Simulation summary

Within PBEsol+SOC, full-Heusler ScPd$_2$Sn (ε = +3% along [001], all other strain components zero) is found to have a DOS within ~0.2 eV of E$_F$ of 0.504 states/eV per atom and a mean Fermi speed of 4.806 10⁵ m/s.
MgTaAu$_2$ (#47) was studied in HSE03+SOC, where its DOS within ~0.2 eV of E$_F$ equals 0.491 states/eV per atom and its mean Fermi speed equals 7.127 10⁵ m/s.
Within r²SCAN, NbPt$_3$ (#123) is found to have a DOS within ~0.2 eV of E$_F$ of 0.730 states/eV per atom, a mean Fermi speed of 6.063 10⁵ m/s, a Voigt–Reuss–Hill shear modulus of 90.36 GPa, an E$_{Hill}$ of 241.9 GPa, an elastic modulus C$_{11}$ of 416.7 GPa and an elastic modulus C$_{12}$ of 133.3 GPa.
Within r2SCAN+D3(BJ), CrB-type VB (#63) ((100) biaxial strain, ε$_∥$ = +2.4%, ε$_⊥$ = 0) is found to have a DOS within ~0.2 eV of E$_F$ of 0.308 states/eV per atom, a mean Fermi speed of 4.034 10⁵ m/s, a strain energy of 22.87 meV atom⁻¹ and a direction-averaged in-plane stress σ$_{ip}$ (positive for tension) of 16.39 GPa.
HgSnSbBi (#160) was studied in GGA-PBEsol, where its DOS within ~0.2 eV of E$_F$ equals 0.295 states/eV per atom, its mean Fermi speed equals 5.451 10⁵ m/s, its Voigt–Reuss–Hill shear modulus equals 8.69 GPa, its E$_{Hill}$ equals 24.31 GPa, its elastic modulus C$_{11}$ equals 53.57 GPa and its elastic modulus C$_{12}$ equals 38.54 GPa.
Within DFT-LDA, PMCA Cu$_2$ZnSnS$_4$ is found to have a DOS within ~0.2 eV of E$_F$ of 0.062 states/eV per atom.
V$_2$Cr$_3$ (#139) (-0.5% biaxial strain parallel to (110)) was studied in r²SCAN, where its DOS within ~0.2 eV of E$_F$ equals 0.639 states/eV per atom, its strain energy equals 0.612 meV atom⁻¹ and its direction-averaged in-plane stress σ$_{ip}$ (positive for tension) equals -1.652 GPa.
TaAlW6 (P4/mmm) was studied in GGA-PBEsol (remark: doubtful), where its DOS within ~0.2 eV of E$_F$ equals 0.731 states/eV per atom.
Within HSE, TaNi$_5$ (#65) (-1.5% biaxial strain parallel to (001)) is found to have a DOS within ~0.2 eV of E$_F$ of 0.437 states/eV per atom, a strain energy of 5.166 meV atom⁻¹ and a direction-averaged in-plane stress σ$_{ip}$ (positive for tension) of -4.918 GPa.
Within r²SCAN, AlB2-type HfB$_2$ (+2% [1-100] uniaxial strain) is found to have a DOS within ~0.2 eV of E$_F$ of 0.094 states/eV per atom, a strain energy of 6.943 meV atom⁻¹ and a σ$_{uniaxial}$ (tensile > 0) of 11.02 GPa.
Within r2SCAN+SOC, BaRuN (P42/mmc) is found to have a DOS within ~0.2 eV of E$_F$ of 0.427 states/eV per atom.
Ta2CoNi3 (R-3m) was studied in vdW-DF-C09, where its DOS within ~0.2 eV of E$_F$ equals 1.236 states/eV per atom.
Within r2SCAN+rVV10, HfRhNiCu (Pmmm) (+1.6% biaxial strain in the (001) plane, other dimensions held) is found to have a DOS within ~0.2 eV of E$_F$ of 0.257 states/eV per atom, a mean Fermi speed of 3.233 10⁵ m/s, a strain energy of 9.835 meV atom⁻¹ and a direction-averaged in-plane stress σ$_{ip}$ (positive for tension) of 6.929 GPa.
Within r²SCAN, Ni$_6$AlSi (#123) is found to have a DOS within ~0.2 eV of E$_F$ of 0.584 states/eV per atom, a spin polarization near the Fermi level of -65.80 % and a largest local magnetic moment (spin contribution) of 0.251 μB.
La$_2$RuSe (#123) was studied in r2SCAN+SOC, where its DOS within ~0.2 eV of E$_F$ equals 0.452 states/eV per atom.
rock-salt TaC (#225) (+2.25% [001]/[110] shear strain) was studied in LDA (VWN), where its DOS within ~0.2 eV of E$_F$ equals 0.319 states/eV per atom and its mean Fermi speed equals 9.272 10⁵ m/s.
TiAl$_2$ (#63) (at the lattice parameters of MoAl$_2$) was studied in TM, where its DOS within ~0.2 eV of E$_F$ equals 0.623 states/eV per atom.
Within HSE, L12 TaIr3 (Pm-3m) (at 8 GPa) is found to have a DOS within ~0.2 eV of E$_F$ of 0.210 states/eV per atom and a mean Fermi speed of 8.682 10⁵ m/s.
Within HSE, Ca$_4$Zn (#87) is found to have a DOS within ~0.2 eV of E$_F$ of 0.910 states/eV per atom.
Within WC, VRuCoSi$_3$ (#160) is found to have a DOS within ~0.2 eV of E$_F$ of 0.672 states/eV per atom.
Within r²SCAN, Ag4In (C2/m) is found to have a DOS within ~0.2 eV of E$_F$ of 0.272 states/eV per atom, a Drude plasma energy ħω_p averaged over directions of 8.330 eV and an orientationally averaged ρλ figure of merit of 9.651 10⁻¹⁶ Ω m².
Within r²SCAN, antiperovskite La$_3$InO (#221) (+1.5% [110] uniaxial strain) is found to have a DOS within ~0.2 eV of E$_F$ of 0.594 states/eV per atom, a strain energy of 1.822 meV atom⁻¹ and a σ$_{uniaxial}$ (tensile > 0) of 1.437 GPa.
Ge$_2$Si$_3$C$_3$ (#156) was studied in DFT-LDA, where its DOS within ~0.2 eV of E$_F$ equals 0.237 states/eV per atom.
TiAl$_4$ (#166) was studied in MS1, where its DOS within ~0.2 eV of E$_F$ equals 0.486 states/eV per atom.